{"formula": "monoclinic ScYAl4N6", "sg": "Cm, monoclinic", "xc": "PBE", "hole mass (harmonic mean over directions) [m_e]": 1.490}
{"formula": "AlBAs2", "case": "2D sheet, on the lattice of AlBP2", "xc": "PBEsol", "calculated band gap [eV]": 1.35}
{"formula": "tetragonal Ba2TiSnO6", "sg": "P4/mmm, tetragonal", "case": "+2.4% biaxial strain in the (001) plane, other dimensions held", "xc": "PBEsol", "mean distance to the nearest neighbour [Å]": 2.195, "shortest distance from O to its first shell of neighbours [Å]": 1.947, "longest distance from O to its first shell of neighbours [Å]": 2.096}
{"formula": "trigonal TaMoSTe3", "sg": "P3m1, trigonal", "xc": "PBE", "remark": "doubtful: it includes the strain energy of another functional's geometry", "energy of formation [eV per atom]": -0.39}
{"formula": "half-Heusler ScAuSn", "sg": "F-43m", "xc": "PBE", "longitudinal speed of sound in a polycrystal [km/s]": 4.130, "transverse speed of sound in a polycrystal [km/s]": 2.246, "elastic Debye temperature [K]": 262.2}
{"formula": "tetragonal PbZrS3", "sg": "P4mm, tetragonal", "xc": "MACE-MPA-0 (machine-learned potential)", "energy of formation [eV per atom]": -1.00}
{"formula": "tetragonal Ir2RhNiAl4", "sg": "P4mm, tetragonal", "case": "+0.75% biaxial strain in the (001) plane", "xc": "PBEsol", "calculated band gap [eV]": 0.00}
{"formula": "orthorhombic W2CrO9", "sg": "Cmmm, orthorhombic", "xc": "PBE", "bulk modulus [GPa]": 168}
{"formula": "MgSn7O8", "sg": "I4mm", "xc": "LDA", "remark": "doubtful: the gap is so narrow that the bands may be crossed or inverted", "calculated smallest direct gap [eV]": 1.080}
{"formula": "trigonal GeSi3", "sg": "P3m1, trigonal", "xc": "PBE", "lattice constant a [Å]": 3.896, "lattice constant c [Å]": 19.32, "density [g/cm³]": 3.077, "mean distance to the nearest neighbour [Å]": 2.390, "shortest distance from Si to its first shell of neighbours [Å]": 2.380, "longest distance from Si to its first shell of neighbours [Å]": 2.432}
{"formula": "monoclinic Sn3Ge2Si", "sg": "Cm, monoclinic", "case": "-1.2% uniaxial strain along [100]", "xc": "PBEsol", "density of states within about 0.2 eV of the Fermi level [states/eV per atom]": 0.070, "energy relative to the unstrained cell [meV/atom]": 1.282, "uniaxial stress, positive in tension [GPa]": -1.174}
{"formula": "orthorhombic ZrTiO4", "sg": "Pmmm, orthorhombic", "case": "+2% uniaxial strain along [001]", "xc": "r2SCAN", "volume [Å³ per atom]": 11.9}